compound, symmetry, method, hole mass in the heaviest direction [m_e], hole density of states mass [m_e], effective density of valence states at 300 K [per cm³]
Ag3AsSe4, I-42m, HSE06 with spin–orbit coupling, 0.86, 1.0, 2.7e+19